crystal & symmetry & case & method & remark & result \\
\hline
bare Ru(0001) & - & surface Ru atom (bonded to 9 Ru, and to Ti and I of the adsorbate; level with the adsorbate-free surface's top heavy atom; one of 3 alike) beside reacted TiI4 (split into I3Ti (on Ru) and I (on Ru)), coverage 0.99 per nm² & r²SCAN on r²SCAN+rVV10 geometries & other products may be lower & net Bader charge of the ruthenium atom in the ground state -0.17 e; Bader charge on Ru in the core-hole state, including the charge of the hole -0.42 e; initial-state Ru 3d5/2 CLS range over like atoms (max − min) 0.06 eV \\
hydroxylated monoclinic HfO2(-111), with 2.3 terminal OH and 2.3 bridging OH per nm² & - & Ru atom (in C7H9Ru; bonded to 5 C, and to 3 O and Hf of the surface) of the adsorbed product of the step O-H* + Ru(EtCp)2 → O-Ru(EtCp)* + EtCpH, coverage 0.76 per nm² & r²SCAN on r²SCAN+rVV10 geometries & the product may have lower forms & net Bader charge of the ruthenium atom in the ground state 0.71 e; Bader charge on Ru in the core-hole state, including the charge of the hole 0.54 e; ΔN$_{Bader}$ of the adsorbate (core-hole state minus ground state, overestimates charge transfer) 0.46 \\
bare RuAl(110) & - & surface Ru atom (bonded to 6 Al and 4 Ru, and to W of the adsorbate; 0.4 Å below the adsorbate-free surface's top heavy atom) beside intact adsorbed WF6, coverage 1.00 per nm² & r²SCAN on r²SCAN+rVV10 geometries & partly dissociated, with a bond stretched by over 18%; at best metastable, as a reacted form is lower & net Bader charge of the ruthenium atom in the ground state -1.64 e; Bader charge on Ru in the core-hole state, including the charge of the hole -1.62 e \\
TiSi2 & Fddd & Ru on Ti's site & DFT (r2SCAN) & - & Ru Bader charge -0.68 e; magnetic moment on the Ru atom 0.0 μ_B; Ω$_{rel}$ -5.7 Å³; shortest Ru-Si interatomic distance 2.53 Å; shortest Ru-Ti interatomic distance 3.21 Å \\
one Ru atom on free-standing graphene with a divacancy whose 4 rim atoms are replaced by O & - & where it lands & r²SCAN+rVV10 & - & net Bader charge of Ru 0.87 e; Hirshfeld-partitioned spin magnetization on Ru 1.02 μ_B; total spin moment of the cell 2 μ_B; nearest-neighbor Ru–C distance 1.93 Å; nearest-neighbor Ru–O distance 1.95 Å \\
additional Ru atom in porous low-k organosilicate (SiCOH) containing two CH3 groups for every three Si & - & q = +1, mean over supercells & DFT (r2SCAN) & the glass is a bond-switching model & Q$_{Bader}$(Ru) at the initial minimum of the migration path 0.78 e; net magnetic moment (spin) before the hop 3 μ_B; first-neighbor distance of Ru at the starting point of the migration path 2.15 Å; deformation energy of the glass, initial site of the hop 0.52 eV \\
ruthenium interstitial in amorphous Cu$_{50}$Ta$_{50}$ & - & starting positions at the largest voids, after relaxation, mean over sites & DFT (r2SCAN) & a learned potential made the glass & Ru Bader charge in the transition state for the lowest-barrier migration hop -1.00 e; Bader volume of Ru at the transition state of the easiest hop 17.9 Å³; magnetic moment of Ru at the saddle point of the lowest-barrier hop 0.0 μ_B; closest-atom distance from Ru at the transition state of the lowest-barrier diffusion hop 2.38 Å \\
Ru adatom on freestanding pristine 1H-WSe$_{2}$ monolayer, biaxially stretched by 6% & - & where the adatom comes to rest & r²SCAN+rVV10 & - & net Bader charge of Ru 0.23 e; Hirshfeld-partitioned spin magnetization on Ru 1.57 μ_B; total spin moment of the cell 2 μ_B; nearest-neighbor Ru–Se distance 2.43 Å; nearest-neighbor Ru–W distance 2.62 Å \\